Computed values

Formula  Space group  Case  Functional  Remark  Result
SiI3N(CH3)2 adsorbed on Si-terminated ZrSi2(021) (axes c < a < b)  -  -  rev-vdW-DF2  some starts fell apart, so it may be short-lived  shortest bond from adsorbate I to surface Zr 3.28 Å; C-N bond length within the adsorbate 1.47 Å; N-Si bond length within the adsorbate 1.74 Å; longest Si-I bond length within the adsorbate 2.55 Å
bare Mo(110)  -  Al atom (bonded to 3 C, and to 3 Mo of the surface) of intact adsorbed AlMe3, coverage 0.89 per nm²  RPBE ΔSCF on r2SCAN+rVV10 geometries  its lab check passed, but had no case like this; its calibration, in a metal, may not carry over; at best metastable, as a reacted form is lower  core-level Al 2p3/2 binding energy (from the Fermi level, calibrated to one measured line) 72.25 eV
vacancy of S beside a vacancy of S in the same plane in free-standing monolayer MoSSe (Janus 2H)  -  -  dielectric-dependent range-separated hybrid r2SCAN  -  most stable charge with Fermi level in mid gap 0.00 e; highest stable charge 1 e; lowest stable charge -1 e
F-43m SiGe host with aluminum incorporated at 3.7% of the silicon lattice positions (8.7×10²⁰ cm⁻³)  -  ordered alloy, neutral dopants in a periodic supercell, undoped r2SCAN lattice parameters, without SOC  HSE06 on r2SCAN geometries  this method missed its lab check  calculated change in the band gap (undoped host with as many holes in jellium) -0.012 eV; optical effective mass (undoped host with as many holes in jellium) 0.326 m_e; unscreened plasma energy (undoped host with as many holes in jellium) 1.92 eV
diamond cubic Si  Fd-3m  As on Si's site next to interstitial N, charge 0, Cs symmetry, local vibrational mode: the 3rd highest of 3  HSE06 at r2SCAN's lattice  -  harmonic wavenumber (64-site cell, one k-point) 586 cm-1
wurtzite ZnO  P63mc  interstitial O, charge 0, atom: Zn with 4 O at 1.93 to 1.97 Å, 1.9 Å from the defect  DFT-r2SCAN  -  Bader charge of Zn (ground state) 1.28 e; change in the Bader charge of Zn (from the perfect crystal) 0.01 e
bond scission of adsorbed CH₃CH(CH₃)CHC(CH₃)CH₃ that gives CH₃C(CH₃)CHC(CH₃)CH₃* and H* on ruthenium (101̄1)  -  -  optB88-vdW//rev-vdW-DF2  the same calculation in rev-vdW-DF2 missed its lab check  activation barrier from the adsorbed reactant 0.26 eV; energy of the transition state relative to the gas-phase reactant -1.21 eV
α-cristobalite SiO2(101) with 4.9 single silanols per nm²  -  reaction Hf-O-H* + InMe3 → Hf-O-InMe2* + CH4 (next cycle's ligand exchange; following O-H* + HfCl4 → O-HfCl3* + HCl and then O-HfCl3* + H2O → O-HfCl2(OH)* + HCl and then O-HfCl2(OH)* + H2O → O-HfCl(OH)2* + HCl and then O-HfCl(OH)2* + H2O → O-Hf(OH)3* + HCl; the grafted Hf is bonded to one O and one OH of the surface), 1.63 nm² cell  transition-state theory on RPBE//r2SCAN+rVV10  r2SCAN+rVV10 missed its lab check on barriers  log10 of the rate of crossing the barrier in s⁻¹ (from the gas at 1 Torr, per free site, 100 °C) -10.9; log10 of the rate of crossing the barrier in s⁻¹ (from the gas at 1 Torr, per free site, 200 °C) -8.8; log10 of the rate of crossing the barrier in s⁻¹ (from the gas at 1 Torr, per free site, 300 °C) -7.3; log10 of the rate of crossing the barrier in s⁻¹ (from the gas at 1 Torr, per free site, 400 °C) -6.3
interstitial H in amorphous InGaZnO₄ (cooling rate of 3 × 10¹² K/s)  -  model 7 (168 atoms/cell)  DD-PBE0 + transition-state theory with r2SCAN prefactors  a learned potential made the glass; the activation energy is too high, to judge by measurements  activation energy of the defect's diffusivity (charge +1, 100 to 400 °C) 1.00 eV; log10 of the diffusivity's Arrhenius prefactor in cm²/s (charge +1, 100 to 400 °C) -1.6
β-Si₃N₄  -  P–vacancy defect pair (P_Si–V_N), charge +1, spin 1/2, on the N site with 3 Si at a mean 1.74 Å, about C1 symmetry, nucleus: Si with 4 N at 1.72 to 1.75 Å, 2.91 Å from the atom with the most spin  r2SCAN on HSE06 geometries  this charge is never the stable one; the isotropic part lacks core polarization  isotropic ²⁹Si hyperfine coupling a -24.0 MHz; axial ²⁹Si hyperfine coupling b (A∥ = a + 2b) -2.03 MHz
4H-SiC  P63mc  B on C's site next to O on C's site, 4H polytype, charge 0, spin 1/2, on the hexagonal site of C and the quasi-cubic site of C, about Cs symmetry, nucleus: Si with 4 C at 1.88 to 1.89 Å, 2.91 Å from the atom with the most spin  DD-PBE0 on HSE06 geometries  the isotropic part lacks core polarization  isotropic ²⁹Si hyperfine coupling a -20.8 MHz; axial ²⁹Si hyperfine coupling b (A∥ = a + 2b) -2.12 MHz
surface reaction CH₄* → CH₃* + H* on the Si-terminated PtSi(011) surface (axes b < a < c)  -  -  rev-vdW-DF2  this method missed its lab check  activation barrier from the adsorbed reactant 1.23 eV; energy of the transition state relative to the gas-phase reactant 1.10 eV
initially bare Cu(111), after adsorbing 4.6 F per nm²  -  0.66 nm² cell  rev-vdW-DF2//r2SCAN+rVV10  r2SCAN+rVV10 missed its lab check on level shifts  work function 5.79 eV; change in work function from the unmodified surface 0.73 eV
aminated m-HfO₂(001) (3.8 μ-NH₂/nm², 3.8 μ-OH/nm²) + 7.6 adsorbed HCl/nm²  -  removal of one surface atom as H2O(g), 1.05 nm² surface cell  HSE06//r2SCAN+rVV10  not checked against measurements; a rebuilt layer, which a real surface needn't reach; an upper bound; the starting surface has a lower form  removal energy (at the easiest site found, with any ligands taken from the surface) 1.44 eV
gas-phase dissociative electron attachment e⁻ + Ti(OiPr)4 → Ti(OiPr)3⁻ + OiPr  -  -  B2GP-PLYP-D3(BJ)//ωB97X-D3(BJ)  not checked against measurements  thermochemical threshold energy at 0 K 4.34 eV
gas-phase dissociative ionization e⁻ + GeMe(vinyl) → Ge(vinyl)⁺ + CH3 + 2 e⁻  -  -  B2GP-PLYP-D3(BJ)//ωB97X-D3(BJ)  not checked against measurements  thermochemical threshold energy at 0 K 9.53 eV
GaF₃ in the amorphous phase  -  reaction Ga(hfac)* + F* + Hhfac(g) → Ga(hfac)2* + HF(g) at a top Ga atom (originally bonded to 5 F), 1.39 nm² surface cell  RPBE//r2SCAN+rVV10  not checked against measurements; crowded by its periodic images; one site of one small amorphous model  reaction energy of the ligand's uptake 1.49 eV
CH₂NCH(ads) → CHNCH(ads) + H(ads) on CoAl(110) with mixed Al/Co termination  -  -  r2SCAN+rVV10//rev-vdW-DF2  the same calculation in rev-vdW-DF2 missed its lab check; the slab's lower magnetic state isn't used  activation barrier from the adsorbed reactant 0.91 eV
V_O–N complex (2 N in place of 2 O next to the vacancy) near the a-SiO₂/a-InGaZnO₄ interface in model 2  -  1.2 Å into the a-InGaZnO₄ from interface 1  DFT-r2SCAN  one site in one model; a metastable level in HSE06; the glass itself may hold the carrier; includes a wider rearrangement of the stack; the same calculation in HSE06 missed its lab check  transition level above valence band of amorphous InGaZnO4 (+3/+2) 0.33 eV
substrate-free TiO₂ film (tetragonal rutile, P42/mnm) with (110) orientation and 4 layers of cations  -  uncapped, biaxial strain: +2%  HSE06 on r2SCAN+rVV10 geometries  not checked against measurements; the k-mesh can miss a band edge  electron affinity (from the bulk band edge, mean of both faces) 4.64 eV
HI/NiAl(110), clean surface  -  intact molecule, surface coverage 1.08 nm^-2  rev-vdW-DF2  at best metastable, as a reacted form is lower in r2SCAN+rVV10  shortest bond from adsorbate H to surface Ni 1.83 Å
(Ca, Sn)-codoped w-AlN with Ca on 12.5% and Sn on 12.5% of cation sites  -  fully relaxed, single Al₃₆Ca₆Sn₆N₄₈ SQS  r2SCAN+rVV10  -  effective coordination number of Al 3.9; mean bond length of Al 1.903 Å; effective coordination number of Sn 4.0; mean bond length of Sn 2.061 Å; effective coordination number of Ca 4.0; mean bond length of Ca 2.257 Å
sixfold-coordinated site on the α-AlF₃ (011̄2) surface  -  ligand transfer F* + Si(CH3)4 → CH3* + SiF(CH3)3, which hands CH3 to a top Al atom (originally bonded to 6 F), 1.92 nm² surface cell  rev-vdW-DF2//r2SCAN+rVV10  not checked against measurements; the product has a lower form  reaction energy (from the separated reactants to the separated products) 1.71 eV; desorption energy of the gaseous product 1.33 eV
the bcc W(001) / 8.3 F atoms per nm² / bcc W(001) junction  -  listed from the bottom up, close-packed rows parallel  LAK + Landauer transport  the same calculation in r2SCAN missed its lab check on sharp joins of pure metals; an idealized interface  specific resistance 1.95 fΩ m²; mean electron reflection probability 60.2 %; Landauer conductance per area 0.3086 ×10¹⁵ S/m²
single rhodium adatom on a pseudomorphic ruthenium monolayer on rhodium (111)  -  -  RPBE  the same calculation in r2SCAN+rVV10 missed its lab check on metal adatoms; the added element's arrangement is assumed  adsorption energy from the free atom (negative if bound) -4.601 eV
TaCpN(CO) adsorbed on N-terminated ε-TaN(10-11)  -  -  optB88-vdW//rev-vdW-DF2  the same calculation in rev-vdW-DF2 missed its lab check  formation energy (against Ta(s), CH4(g), H2O(g), NH3(g) and H2(g)) 3.01 eV
Si–N bond cleavage by F⁻ in the silicon nitride cluster model SiH(OH)₂-NHSiH₃ in aqueous solution  -  3 extra explicit H2O, [etchant] = 1 M, associative pathway  LC-ωPBE-D3(BJ)/SMD//B3LYP-D4  this method missed its lab check; the change with temperature is unreliable; ωB97M-V's Si-N barriers are far below those from measured etch rates  log10 of the Eyring rate per bond in s⁻¹ (80 °C, 1 mol/L of etchant) 1.0
XeF2 adsorbed on amorphous Al2O3 with 7.2 OH per nm²  -  coverage 0.90 per nm², intact  HSE06-D3//r2SCAN+rVV10  not checked against measurements; one small patch, and a learned potential made the glass; the surface is metastable, as it has a lower form; at best metastable, as a reacted form is lower in r2SCAN+rVV10  adsorption energy (negative if bound) -0.81 eV
interstitial chlorine in amorphous indium gallium zinc oxide (In:Ga:Zn = 2:1:1)  -  site with chloride when q = -1, Cl–In and Cl–Ga bond lengths 2.42 and 2.61 Å respectively, n-type limit with E_F at the CBM, vs. 1/2 Cl₂  HISS  a learned potential made the glass; not checked against measurements; one site in one model  formation energy (charge -1) -1.53 eV
ZrO₂  P4₂/nmc, No. 137  tetragonal structure, in shear on (011) along [100], other stresses relaxed  DFT-r2SCAN  on a coarse k-mesh that may miss the band edges  band gap (at r2SCAN's highest stress) 4.63 eV
the gas-phase reaction Ti(C5Me5)Cl3 → Ti(C5Me5)Cl2 + Cl  -  -  a collision-limit estimate on CCSD(T)//PBE0-D3(BJ)  not checked against measurements  log10 of an upper bound on the high-pressure rate constant in s⁻¹ (200 °C) -23.9; log10 of an upper bound on the high-pressure rate constant in s⁻¹ (300 °C) -16.7; log10 of an upper bound on the high-pressure rate constant in s⁻¹ (400 °C) -11.7
Ni + Re system (two neutral atoms in free space)  -  lowest-energy state found, with respect to the isolated atoms  scalar-relativistic Hartree-Fock  not checked against measurements; lacks spin-orbit coupling, which matters here  interaction energy (1.6 Å apart) 13.31 eV; interaction energy (1.8 Å apart) 6.862 eV; interaction energy (2 Å apart) 3.788 eV